{"formula": "Sc2InAlN4 (110) surface", "sg": "P4mm", "case": "t_film = 8.9 Å", "xc": "r2SCAN+D3(BJ)", "electron affinity χ [eV]": 2.66}
{"formula": "Mo6Ag (001) surface", "sg": "Fmmm", "case": "t_film = 15.8 Å", "xc": "r2SCAN", "work function [eV]": 4.60}
{"formula": "Pt2Ge", "sg": "I4/mmm", "case": "Sb substituting for Ge, on 1 of 8 sublattice sites", "xc": "SCAN+rVV10", "N(E) within ~0.4 eV of EF [states/eV per atom]": 0.265}
{"formula": "HfCoGe (001) surface", "sg": "Pnma", "case": "t_film = 14.2 Å", "xc": "vdW-DF-C09", "N(E) within ~0.2 eV of EF [states/eV per atom]": 0.870}
{"formula": "Ni2ZrSnO6", "sg": "R3", "xc": "HSE06", "remark": "not the ground state", "calculated largest energy gap near the Fermi level [eV]": 4.398, "calculated electronic gap between occupied and empty levels [eV]": 4.398, "largest local spin magnetic moment μ_spin [μ_B]": 1.722}
{"formula": "SrPtGa3", "sg": "I4mm", "case": "Zn substituting for Pt, on 1 of 5 sublattice sites", "xc": "rev-vdW-DF2", "remark": "doubtful: it includes the strain energy of another functional's geometry", "substitution energy E_sub [eV]": 1.29}
{"formula": "SbSe2", "sg": "C2/m", "case": "ultrathin sheet, 2L", "xc": "LDA", "hole effective mass (harmonic mean over directions) [mₑ]": 0.313}
{"formula": "HfCo2Ga5 (100) surface", "sg": "I4/mmm", "case": "t_film = 9.8 Å", "xc": "PBEsol", "net spin moment [μB per atom]": 0.04}
{"formula": "Sc5In2GaN8", "sg": "Cm", "case": "C substituting for N (site 7 of 8), on 1 of 32 sublattice sites", "xc": "HSE06", "calculated largest energy gap near the Fermi level [eV]": 2.112, "calculated electronic gap between occupied and empty levels [eV]": 0.000}
{"formula": "Be16PO15", "sg": "Cm", "xc": "LDA", "largest local spin magnetic moment μ_spin [μ_B]": 0.277}
{"formula": "In2GaP2Sb", "sg": "Cm", "xc": "PBEsol", "GH [GPa]": 31.14, "Young's modulus E in the Hill approximation [GPa]": 79.71, "Poisson's ratio (Hill)": 0.280, "Vickers hardness (empirical model) [GPa]": 4.702, "isotropic aggregate VP [km/s]": 4.466, "transverse elastic wave velocity in the polycrystal [km/s]": 2.469}
{"formula": "MgZn3V2O8", "sg": "R-3m", "xc": "BEEF-vdW", "net spin moment [μB per atom]": 0.14}